Simulation summary

H interstitial near the o-HfO$_2$(100)/a-Al$_2$O$_3$ interface, 1.5 Å into the orthorhombic HfO2 from interface 1, bonded to 1 Hf + 1 O at charge +1, bonded to 2 Hf at charge -1 / HISS (remark: one site in one model; the same calculation in HSE06 missed its lab check) / CTL (+1/-1) relative to the o-HfO$_2$ VBM 4.67 eV
oxygen vacancy with an added nitrogen atom near the interface of orthorhombic HfO$_2$(100) deposited on amorphous SiO$_2$, 0.3 Å into the orthorhombic HfO2 from interface 1 / TASK (remark: one site in one model; a metastable level in HSE06; the defect moves or rebonds away from this site; includes a wider rearrangement of the stack; the same calculation in HSE06 missed its lab check) / CTL (+5/+4) relative to the o-HfO$_2$ VBM 1.93 eV / CTL (+4/+3) relative to the o-HfO$_2$ VBM 1.09 eV / CTL (+3/+2) relative to the o-HfO$_2$ VBM 2.01 eV